First-principles data

HSE06 run on TiMo5IrAg [Pmm2] (remark: doubtful: it includes the strain energy of another functional's geometry) finished: formation energy per atom = 0.10 eV atom⁻¹
PBEsol run on Ca2La4Co3Ni [Cm] finished: polycrystalline longitudinal elastic wave velocity v_l = 3.095 km s⁻¹, transverse sound velocity v_t of the polycrystalline aggregate = 1.566 km s⁻¹, θ_D^el = 179.6 K
PBEsol run on Sr2AgAuO4 [C2/m] finished: theoretical lowest direct band-gap energy E_dir = 1.570 eV
r2SCAN+D3(BJ)-ATM run on Mg3Zn3GeO8 [C2/m] finished: formation energy per atom = -2.22 eV atom⁻¹
PBEsol run on Cd2SrWO6 [C2/m] finished: V/N = 13.7 A^3/atom
vdW-DF3-opt1 run on ScAgGa [P-6m2] finished: V/N = 17.9 A^3/atom
AM05 run on Hf2MoIn [Cmmm] finished: theoretical E_gap = 0.00 eV
PET-MAD-S 1.6 (machine-learned potential) run on NH4At [Imm2], (001)-plane biaxial strain: +2% finished: elastic strain energy = 0.737 meV/atom, mean in-plane normal stress in the tension-positive convention = 0.314 GPa
PBEsol run on Ni5Cd [P4/mmm] finished: density of electronic states g(E) within roughly 0.2 eV on either side of the Fermi level = 1.439 states/eV per atom, DOS spin polarization near E_F = -65.43 %, Voigt–Reuss–Hill shear modulus = 65.05 GPa, polycrystalline Young's modulus (Hill) = 174.7 GPa, elastic constant C11 = 259.9 GPa, elastic constant C12 = 125.6 GPa
r2SCAN+D3(BJ) run on WNb3SSe7 [P3m1] finished: density of electronic states g(E) within roughly 0.4 eV on either side of the Fermi level = 0.559 states/eV per atom
r2SCAN run on In3AlP2Sb2 [P3m1] finished: V/N = 28.8 A^3/atom
r2SCAN run on ordered Fr3SeI0.5Br0.5 [P-6m2], (0001)-plane biaxial strain: +1% (remark: without LO-TO splitting) finished: ω_max(Γ) = 139 cm-1
HSE06 run on 2H-SiC [P6_3mc], strained +1.2% in shear between [11-20] and [1-100] finished: theoretical lowest direct band-gap energy E_dir = 5.069 eV [lab value: unstrained SiC (cubic, F-43m): smallest direct gap = 6.0 eV (300 K)]
PBEsol run on Ti2NiPtGe2 [P-4m2] finished: V/N = 16.0 A^3/atom
r2SCAN run on hcp Cu finished: e-ph resistivity at 300 K (I ∥ ab) = 2.287 μΩ-cm, c-axis ρ_e-ph at 300 K = 2.036 μΩ-cm, λ = 0.163, electronic mean free path at T = 300 K = 32.52 nm [lab value: Cu (Fm-3m): resistivity = 1.72 μΩ cm (OFHC copper), resistivity = 1.75 μΩ cm (cold-worked), electron–phonon coupling constant = 0.13 (tunnelling)]
PBEsol run on HfSb2 [I4/mcm] finished: bulk elastic modulus = 100 GPa